Calculated properties

| formula | symmetry | theory | result | experimental value |
|---|---|---|---|---|
| monoclinic K₃FeSe₃ | P2₁/c | r2SCAN+rVV10 shifted to the HSE06 gap | calculated onset above band gap 0.03 eV; onset of direct absorption at 10 per μm 2.63 eV; direct absorption at 589 nm 0.00 per μm; efficiency of an ideal solar cell 0.5 μm thick by direct absorption 13.2 % | - |
| rhombohedral Tl₂CeU₃O₁₂ | R3̄m | r2SCAN | electrons per atom (filled shells, Ce 4f) 0.9; band centre from the valence band top (filled shells, Ce 4f) -1.26 eV; electrons per atom (filled shells, U 6d) 1.6; band centre from the valence band top (filled shells, U 6d) -3.07 eV; electrons per atom (filled shells, U 5f) 2.4; band centre from the valence band top (filled shells, U 5f) -1.74 eV | - |
| tetragonal Ta₂Ru₅SiB₂ | P4/mbm | r2SCAN | nearest neighbours (Ru–B) 2.17 Å; nearest neighbours (Ru–Si) 2.52 Å; nearest neighbours (Ta–B) 2.58 Å | - |
| tetragonal Cs₂RbSeF | P4/mmm | r2SCAN+rVV10 | energy above hull 27 meV/atom; cohesive energy 3.13 eV/atom; density 4.37 g/cm³ | - |
| orthorhombic KHfF₅ | Immm | HSE06 | calculated least direct gap 9.03 eV; calculated band gap with spin-orbit coupling 9.00 eV; calculated least direct gap with spin-orbit coupling 9.00 eV | - |
| hexagonal YMgIr | P6̄2m | r2SCAN | nearest neighbours (Mg–Ir) 2.69 Å; nearest neighbours (Y–Ir) 2.96 Å | - |
| YIn3Br6 | P21/c | r2SCAN+rVV10 | electron effective mass 1.30 m_e | - |
| rhombohedral Rb₃Tl₃GeI₈ | R3̄m | r2SCAN+rVV10 | band centre from the valence band top (filled shells, Ge 4s) -6.08 eV; electrons per atom (filled shells, Ge 4p) 1.8; electrons per atom (filled shells, I 5p) 5.4; band centre from the valence band top (filled shells, I 5p) -1.18 eV | - |
| orthorhombic KBi₂Cl₈ | Cmmm | r2SCAN+rVV10 | formation energy -1.31 eV/atom | - |
| tetragonal Ca₂PdSi₂ | P4/mbm | r2SCAN | quadrupole coupling size (Pd) 63.7 MHz; highest NQR line (Pd) 19.1 MHz; field gradient Vzz (Si) -4.53 ×10²¹ V/m²; field gradient's asymmetry (Si) 0.34 | - |
| monoclinic CsAgCaBr₄ | P2₁/m | r2SCAN+rVV10 | distance to the next valence band 0.06 eV | - |
| tetragonal CsH₄F₅ | I4₁/a | r2SCAN | energy above hull 0.0 meV/atom; cohesive energy 3.44 eV/atom; density 2.49 g/cm³ | - |
| monoclinic KLiMn₂Si₄O₁₂ | C2/m | r2SCAN+U | gap slope with pressure -16.2 meV/GPa; calculated gap slope with log volume 0.94 eV; calculated least direct gap slope with log volume 1.04 eV; log moment slope with log volume 0.07; hydrostatic bulk modulus 57.8 GPa | - |
| rock-salt LuBi | Fm3̄m | r2SCAN+rVV10 | states at Fermi level with spin-orbit coupling 0.14 per eV per atom | - |
| monoclinic Ba₂PuO₂(AsO₄)₂ | C2/m | r2SCAN | hole mass (along b) 2.8 m_e; hole mass (at 23° from [101]) 15 m_e | - |
| monoclinic In₂S₃ | Cc | r2SCAN+rVV10 shifted to the HSE06 gap | refractive index at long wavelengths 2.38; electronic permittivity 5.65; refractive index at 589 nm 2.58; birefringence at long wavelengths 0.019; birefringence at 589 nm 0.096; onset of direct absorption at 1 per μm 2.26 eV | In2S3 (I41/amd): electronic permittivity 6.5; In2S3 (γ, P-3m1): refractive index 2.84 (300 K, Sb-doped) |